DFT results

PBEsol predicts that the (112̄0) face of CuPt-ordered In₀.₅Al₀.₅P (slab thickness = 4.0 Å) has an E_vac − E_VBM of 5.78 eV. PBE predicts that the (112̄0) face of Co₂Pd [No. 164] (slab thickness = 6.6 Å) has a surface energy of 1.83 J/m^2.